Compound & Symmetry & System & Theory & Remark & Result \\
\hline
Mn$_2$ZrLiSe$_6$ & P-3m1, trigonal & neutral selenium antisite on the manganese site, 30-atom host supercell & r²SCAN+rVV10 & - & mean outward shift of the defect site's first shell of neighbours 0.091 Å; largest shift of a host atom 0.105 Å \\
Cu$_3$Si & C2/m, monoclinic & neutral silicon vacancy defect, 32-atom host supercell & r²SCAN & - & mean outward shift of the defect site's first shell of neighbours 0.007 Å; largest shift of a host atom 0.090 Å \\
CuMg$_7$O$_8$ & P4/mmm, tetragonal & neutral magnesium vacancy defect (site 2 of 4), 64-atom host supercell & r²SCAN & - & mean outward shift of the defect site's first shell of neighbours 0.116 Å; largest shift of a host atom 0.163 Å \\
AlAuHf & P-6m2, hexagonal & neutral hafnium vacancy defect, 36-atom host supercell & r²SCAN & - & mean outward shift of the defect site's first shell of neighbours -0.042 Å; largest shift of a host atom 0.151 Å \\
NiKCsC$_4$N$_4$ & C2/c, monoclinic & neutral potassium vacancy defect, 44-atom host supercell & r²SCAN & - & mean outward shift of the defect site's first shell of neighbours 0.134 Å; largest shift of a host atom 0.327 Å \\
IrRuMnGe & F-43m, cubic & neutral ruthenium vacancy defect, 32-atom host supercell & GGA-PBEsol & - & mean outward shift of the defect site's first shell of neighbours -0.105 Å; largest shift of a host atom 0.127 Å \\
AlAuNiHf & P-3m1, trigonal & neutral aluminum vacancy defect (next to 6 Ni), 32-atom host supercell & r²SCAN & - & mean outward shift of the defect site's first shell of neighbours 0.058 Å; largest shift of a host atom 0.058 Å \\
In3Ga5Se4S4 & P1 & neutral Se vacancy (site 1 of 4), 32-atom cell & r²SCAN+D3(BJ) & - & mean outward shift of the defect site's first shell of neighbours -0.173 Å; largest shift of a host atom 0.451 Å \\
Sc$_6$P$_2$S$_3$O & P-1, triclinic & neutral scandium vacancy defect (next to 2 O, 1 P and 3 S), 36-atom host supercell & r²SCAN & - & mean outward shift of the defect site's first shell of neighbours 0.118 Å; largest shift of a host atom 0.399 Å \\
InLa$_4$Te$_3$ & I4/mmm, tetragonal & neutral tellurium vacancy defect (site 1 of 2), 32-atom host supercell & r²SCAN & - & mean outward shift of the defect site's first shell of neighbours -0.017 Å; largest shift of a host atom 0.046 Å \\
Ni$_3$Ca$_2$P$_4$ & P-4m2, tetragonal & neutral phosphorus vacancy defect (3-fold site), 36-atom host supercell & r²SCAN & - & mean outward shift of the defect site's first shell of neighbours 0.231 Å; largest shift of a host atom 0.357 Å \\
AlGa$_4$AsSb$_4$ & Imm2, orthorhombic & neutral aluminum antisite on the gallium site (site 3 of 4), 50-atom host supercell & HSE & - & mean outward shift of the defect site's first shell of neighbours 0.009 Å; largest shift of a host atom 0.009 Å \\
YSeF & P4/nmm, tetragonal & neutral fluorine vacancy defect, 24-atom host supercell & r²SCAN & - & mean outward shift of the defect site's first shell of neighbours 0.025 Å; largest shift of a host atom 0.059 Å \\
GaNi$_3$LaB & P-31m, trigonal & neutral gallium vacancy defect, 36-atom host supercell & r²SCAN & - & mean outward shift of the defect site's first shell of neighbours 0.017 Å; largest shift of a host atom 0.526 Å \\
SrAg3Ga & I4mm & neutral Ga vacancy, 25-atom cell & r²SCAN & - & mean outward shift of the defect site's first shell of neighbours -0.565 Å; largest shift of a host atom 1.048 Å \\
HgCa$_2$Br$_6$ & C2/m, monoclinic & neutral bromine vacancy defect (next to 2 Ca and 1 Hg), 27-atom host supercell & r²SCAN+D3(BJ) & - & mean outward shift of the defect site's first shell of neighbours 0.036 Å; largest shift of a host atom 0.390 Å \\
Ni$_7$Fe & P4/mmm, tetragonal & neutral iron antisite on the nickel site (site 3 of 3), 32-atom host supercell & r²SCAN & - & mean outward shift of the defect site's first shell of neighbours 0.005 Å; largest shift of a host atom 0.006 Å \\
Zn$_8$LaMg$_4$ & C2/m, monoclinic & neutral zinc vacancy defect (site 2 of 4), 26-atom host supercell & r²SCAN & - & mean outward shift of the defect site's first shell of neighbours -0.046 Å; largest shift of a host atom 0.099 Å \\
Hg$_5$CdTe$_6$ & Pm, monoclinic & neutral tellurium vacancy defect (site 2 of 6), 24-atom host supercell & r²SCAN & doubtful: the result may have an error that comes from the set-up or the analysis & mean outward shift of the defect site's first shell of neighbours -0.418 Å \\
BiMgK & P4/nmm, tetragonal & neutral potassium vacancy defect, 24-atom host supercell & r²SCAN & - & mean outward shift of the defect site's first shell of neighbours -0.025 Å; largest shift of a host atom 0.120 Å \\
Pt$_6$MnMg$_5$ & Immm, orthorhombic & neutral platinum antisite on the magnesium site (site 3 of 3), 24-atom host supercell & r²SCAN & - & mean outward shift of the defect site's first shell of neighbours -0.010 Å; largest shift of a host atom 0.103 Å \\
NiCo$_2$Ta & P4/mmm, tetragonal & neutral cobalt antisite on the nickel site, 32-atom host supercell & r²SCAN & - & mean outward shift of the defect site's first shell of neighbours -0.004 Å; largest shift of a host atom 0.027 Å \\
PdMg$_2$Sr & Cmcm, orthorhombic & neutral strontium vacancy defect, 32-atom host supercell & r²SCAN & - & mean outward shift of the defect site's first shell of neighbours -0.043 Å; largest shift of a host atom 0.164 Å \\
InTi$_3$N$_2$ & P6$_3$/mmc, hexagonal & neutral titanium antisite on the indium site, 48-atom host supercell & r²SCAN & - & mean outward shift of the defect site's first shell of neighbours -0.004 Å; largest shift of a host atom 0.036 Å \\